Calculated properties

compound, symmetry, method, result
PbMgBr4, No. 10, r²SCAN+rVV10, mean Bader basin volume V_Bader of Pb 25.1 Å³; mean Bader basin volume V_Bader of Mg 6.1 Å³; mean Bader basin volume V_Bader of Br 38.1 Å³
LiBi(BO3)2, No. 148, r²SCAN, mean Bader basin volume V_Bader of Li 3.3 Å³; mean Bader basin volume V_Bader of Bi 12.3 Å³; mean Bader basin volume V_Bader of B 1.5 Å³; mean Bader basin volume V_Bader of O 13.9 Å³
C10H10N2S6Zn, No. 15, r²SCAN+rVV10, mean Bader basin volume V_Bader of N 13.9 Å³; mean Bader basin volume V_Bader of H 6.5 Å³; mean Bader basin volume V_Bader of Zn 12.7 Å³; mean Bader basin volume V_Bader of C 11.1 Å³; mean Bader basin volume V_Bader of S 27.9 Å³
Na3Np4O12, No. 148, r²SCAN+U, mean Bader basin volume V_Bader of Na 8.6 Å³; mean Bader basin volume V_Bader of Np 15.4 Å³; mean Bader basin volume V_Bader of O 15.8 Å³
CsCl-type YbRu, -, r²SCAN, mean Bader basin volume V_Bader of Yb 14.2 Å³; mean Bader basin volume V_Bader of Ru 22.8 Å³
Y2Au4Ga5, No. 69, r²SCAN, mean Bader basin volume V_Bader of Y 16.2 Å³; mean Bader basin volume V_Bader of Au 24.4 Å³; mean Bader basin volume V_Bader of Ga 17.2 Å³
NbVC, No. 156, r²SCAN, mean Bader basin volume V_Bader of Nb 15.0 Å³; mean Bader basin volume V_Bader of V 11.4 Å³; mean Bader basin volume V_Bader of C 11.0 Å³
ScMg2Au4Al, No. 166, r²SCAN, mean Bader basin volume V_Bader of Sc 10.7 Å³; mean Bader basin volume V_Bader of Mg 5.6 Å³; mean Bader basin volume V_Bader of Au 27.4 Å³; mean Bader basin volume V_Bader of Al 8.8 Å³
Ca2AlF7, No. 62, r²SCAN, mean Bader basin volume V_Bader of Ca 11.7 Å³; mean Bader basin volume V_Bader of Al 3.0 Å³; mean Bader basin volume V_Bader of F 14.5 Å³
TiTa3Fe8, No. 160, r²SCAN, mean Bader basin volume V_Bader of Ti 10.3 Å³; mean Bader basin volume V_Bader of Ta 15.5 Å³; mean Bader basin volume V_Bader of Fe 12.9 Å³
Ni2PdZn8, No. 65, r²SCAN, mean Bader basin volume V_Bader of Ni 13.2 Å³; mean Bader basin volume V_Bader of Pd 18.0 Å³; mean Bader basin volume V_Bader of Zn 13.3 Å³
C5H9LiO2, P21/c, r²SCAN+rVV10, mean Bader basin volume V_Bader of Li 3.0 Å³; mean Bader basin volume V_Bader of H 7.3 Å³; mean Bader basin volume V_Bader of C 8.1 Å³; mean Bader basin volume V_Bader of O 16.7 Å³
Co2Sn13, No. 2, r²SCAN, mean Bader basin volume V_Bader of Co 15.1 Å³; mean Bader basin volume V_Bader of Sn 27.5 Å³
LiSrSmS3, No. 12, r²SCAN, mean Bader basin volume V_Bader of Li 4.0 Å³; mean Bader basin volume V_Bader of Sr 19.0 Å³; mean Bader basin volume V_Bader of Sm 17.4 Å³; mean Bader basin volume V_Bader of S 33.3 Å³
ZrTa5Nb6, No. 71, r²SCAN, mean Bader basin volume V_Bader of Zr 15.6 Å³; mean Bader basin volume V_Bader of Ta 19.4 Å³; mean Bader basin volume V_Bader of Nb 18.0 Å³
Nb5Au4Si4, No. 87, r²SCAN, mean Bader basin volume V_Bader of Nb 15.1 Å³; mean Bader basin volume V_Bader of Au 19.7 Å³; mean Bader basin volume V_Bader of Si 14.5 Å³
Na2TlGaSe4, I-42m, r²SCAN+rVV10, mean Bader basin volume V_Bader of Na 10.3 Å³; mean Bader basin volume V_Bader of Tl 22.8 Å³; mean Bader basin volume V_Bader of Ga 13.6 Å³; mean Bader basin volume V_Bader of Se 34.0 Å³
2H-VSe2, P63/mmc, r²SCAN+rVV10, mean Bader basin volume V_Bader of V 9.9 Å³; mean Bader basin volume V_Bader of Se 25.8 Å³
ThCr2Si2-type PrCo2P2, -, r²SCAN, mean Bader basin volume V_Bader of Pr 19.1 Å³; mean Bader basin volume V_Bader of Co 11.3 Å³; mean Bader basin volume V_Bader of P 17.6 Å³
Hf3Ni2Au3, No. 189, r²SCAN, mean Bader basin volume V_Bader of Hf 13.2 Å³; mean Bader basin volume V_Bader of Ni 15.0 Å³; mean Bader basin volume V_Bader of Au 22.2 Å³
BaBi(PO4)2, No. 147, r²SCAN, mean Bader basin volume V_Bader of Ba 24.7 Å³; mean Bader basin volume V_Bader of Bi 15.7 Å³; mean Bader basin volume V_Bader of P 2.9 Å³; mean Bader basin volume V_Bader of O 16.2 Å³
GdSbBr6, No. 5, r²SCAN+rVV10, mean Bader basin volume V_Bader of Gd 17.0 Å³; mean Bader basin volume V_Bader of Sb 20.2 Å³; mean Bader basin volume V_Bader of Br 39.2 Å³
Ca3V5O12, No. 15, r²SCAN+U, mean Bader basin volume V_Bader of Ca 11.4 Å³; mean Bader basin volume V_Bader of V 8.2 Å³; mean Bader basin volume V_Bader of O 13.7 Å³
Pd3CuAl4, No. 123, r²SCAN, mean Bader basin volume V_Bader of Pd 21.9 Å³; mean Bader basin volume V_Bader of Cu 17.4 Å³; mean Bader basin volume V_Bader of Al 7.0 Å³
Na2CdSnS4, No. 82, r²SCAN+rVV10, mean Bader basin volume V_Bader of Na 10.5 Å³; mean Bader basin volume V_Bader of Cd 20.5 Å³; mean Bader basin volume V_Bader of Sn 18.4 Å³; mean Bader basin volume V_Bader of S 36.8 Å³
Tl4N2Br5, No. 12, r²SCAN+rVV10, mean Bader basin volume V_Bader of Tl 29.3 Å³; mean Bader basin volume V_Bader of N 14.7 Å³; mean Bader basin volume V_Bader of Br 35.0 Å³
ScFe3Ge2, No. 194, r²SCAN, mean Bader basin volume V_Bader of Sc 11.7 Å³; mean Bader basin volume V_Bader of Fe 12.5 Å³; mean Bader basin volume V_Bader of Ge 19.6 Å³
GdNiAl, P-62m, r²SCAN, mean Bader basin volume V_Bader of Gd 17.8 Å³; mean Bader basin volume V_Bader of Ni 22.6 Å³; mean Bader basin volume V_Bader of Al 14.5 Å³
YBiO2S, P3m1, r²SCAN, mean Bader basin volume V_Bader of Y 13.3 Å³; mean Bader basin volume V_Bader of Bi 18.5 Å³; mean Bader basin volume V_Bader of O 14.3 Å³; mean Bader basin volume V_Bader of S 26.9 Å³
CaLaAl, No. 194, r²SCAN, mean Bader basin volume V_Bader of Ca 17.0 Å³; mean Bader basin volume V_Bader of La 29.3 Å³; mean Bader basin volume V_Bader of Al 44.4 Å³
Sc2IrPd, No. 123, r²SCAN, mean Bader basin volume V_Bader of Sc 10.1 Å³; mean Bader basin volume V_Bader of Ir 25.0 Å³; mean Bader basin volume V_Bader of Pd 23.5 Å³
Cs3KS4, No. 71, r²SCAN+rVV10, mean Bader basin volume V_Bader of Cs 39.6 Å³; mean Bader basin volume V_Bader of K 22.2 Å³; mean Bader basin volume V_Bader of S 34.8 Å³